Calculated properties

According to rev-vdW-DF2, CdI2-type vanadium ditelluride (-1.5% biaxial strain in the (0001) plane) has an ε_zz (z normal to the (0001) plane) of 3.134 %.
At the r2SCAN level, ordered In₀.₅Ga₀.₅P (space group No. 156) (-0.75% biaxial strain in the (0001) plane) shows an ε_zz (z normal to the (0001) plane) of 0.324 %.
According to PBEsol, CrSn₂ (space group No. 180) (-1.5% biaxial strain in the (0001) plane) has an ε_zz (z normal to the (0001) plane) of 0.725 %.
At the r2SCAN level, Sn₃Ge₂Si (space group No. 156) (+0.75% biaxial strain in the (0001) plane) shows an ε_zz (z normal to the (0001) plane) of -0.388 %.
According to r²SCAN+D3(BJ), HfTi₂Te₆ (space group No. 162) (+1.2% biaxial strain in the (0001) plane) has an ε_zz (z normal to the (0001) plane) of -0.718 %.
At the HSE06 level, CdZn₅Se₄Te₂ (space group No. 157) (+0.8% biaxial strain in the (0001) plane) shows an ε_zz (z normal to the (0001) plane) of -0.476 %.
At the PBEsol level, MnCo₄Te₆ (space group No. 148) (-3% biaxial strain in the (0001) plane) (remark: not the ground state) shows an ε_zz (z normal to the (0001) plane) of 3.865 %.
According to r2SCAN, LaPdCuZn (space group No. 160) (-1% biaxial strain in the (0001) plane) has an ε_zz (z normal to the (0001) plane) of 1.120 %.
At the r2SCAN level, HfVMo₂N₄ (space group No. 156) (-0.5% biaxial strain in the (0001) plane) shows an ε_zz (z normal to the (0001) plane) of 0.284 %.
According to r2SCAN, InGa₄Al₂Sb₇ (space group No. 160) (-1.5% biaxial strain in the (0001) plane) has an ε_zz (z normal to the (0001) plane) of 0.757 %.
At the r2SCAN level, ilmenite-type MnGeO3 (space group R-3) (-0.5% biaxial strain in the (0001) plane) shows an ε_zz (z normal to the (0001) plane) of 0.430 %.
At the r2SCAN level, CaPd₄O₈ (space group No. 166) (-1.5% biaxial strain in the (0001) plane) shows an ε_zz (z normal to the (0001) plane) of 1.745 %.